{"compound": "anatase (titania)", "system": "point defect Co_Ti, charge -1, spin 2, about Cs symmetry, nucleus: Ti with 6 O at 1.92 to 1.99 Å, 3.7 Å from the atom with the most spin", "method": "PBEsol on HSE06 geometries", "remark": "hardly checked against measurements for such a metal", "⁴⁷Ti isotropic hyperfine coupling constant [MHz]": -1.03, "A_dip(⁴⁷Ti) (A∥ = A_iso + 2A_dip) [MHz]": -0.40}